DFT results

Task: estimate the DFT (r2SCAN) result for tetragonal As₃Ba₂Pt₇Sc (space group I-4m2).
Answer: L* 74, CIELAB a* (+ red, − green) 7, yellowness (b*) 2 and chroma C* 7

Task: estimate the DFT (r2SCAN) result for tetragonal Ge₃Rh₄SbSr₂ (space group P-4m2).
Answer: L* 77, CIELAB a* (+ red, − green) 3, yellowness (b*) 9 and chroma C* 9

Task: estimate the DFT (r2SCAN) result for orthorhombic B₄Ni₂Ta (space group Immm).
Answer: L* 77, CIELAB a* (+ red, − green) 1, yellowness (b*) 6 and chroma C* 6

Q: What does r²SCAN+rVV10 give for LaSiBi (space group Cmcm)?
A: The L* is 73, the CIELAB a* (+ red, − green) is 1, the yellowness (b*) is -3 and the chroma C* is 3.

Task: estimate the r²SCAN+rVV10 result for Pb4HgSe5 (space group I4/mmm).
Answer: L* 77, CIELAB a* (+ red, − green) 1, yellowness (b*) -6 and chroma C* 6

Task: estimate the DFT (r2SCAN) result for TaMoB3 (space group Cmcm).
Answer: L* 84, CIELAB a* (+ red, − green) -1, yellowness (b*) 10 and chroma C* 10

Task: estimate the DFT (r2SCAN) result for orthorhombic MgRh₅ (space group Cmmm).
Answer: L* 89, CIELAB a* (+ red, − green) 0.00, yellowness (b*) 1 and chroma C* 1

Task: estimate the DFT (r2SCAN) result for tetragonal GaRu₄Sc₃ (space group P4/mmm).
Answer: L* 68, CIELAB a* (+ red, − green) 2, yellowness (b*) -6 and chroma C* 6

Q: What does DFT (r2SCAN) give for hexagonal Ga₃Hf₅ (space group P6₃/mcm)?
A: The L* is 80, the CIELAB a* (+ red, − green) is -7, the yellowness (b*) is 6 and the chroma C* is 10.

Task: estimate the DFT (r2SCAN) result for rhombohedral RhZnZr₆ (space group R-3).
Answer: L* 84, CIELAB a* (+ red, − green) 0.00, yellowness (b*) 6 and chroma C* 6

Task: estimate the DFT (r2SCAN) result for tetragonal AuSi₃Sr (space group I4mm).
Answer: L* 78, CIELAB a* (+ red, − green) -2, yellowness (b*) 0.00 and chroma C* 2

Task: estimate the DFT (r2SCAN) result for cubic CuPtSi (space group F-43m).
Answer: L* 91, CIELAB a* (+ red, − green) 2, yellowness (b*) 18 and chroma C* 18

Q: What does DFT (r2SCAN) give for LaRhPdGe2 (space group P4/nmm)?
A: The L* is 71, the CIELAB a* (+ red, − green) is 9, the yellowness (b*) is 5 and the chroma C* is 10.

Q: What does DFT (r2SCAN) give for hexagonal Al₃Mg₂Pt (space group P6₃/mmc)?
A: The L* is 84, the CIELAB a* (+ red, − green) is -2, the yellowness (b*) is 0.00 and the chroma C* is 2.

Q: What does DFT (r2SCAN) give for CaGaAl (space group P-6m2)?
A: The L* is 83, the CIELAB a* (+ red, − green) is -2, the yellowness (b*) is 20 and the chroma C* is 20.

Q: What does DFT (r2SCAN) give for orthorhombic CaMg₄Zn₂ (space group Cmmm)?
A: The L* is 89, the CIELAB a* (+ red, − green) is 0.00, the yellowness (b*) is -3 and the chroma C* is 3.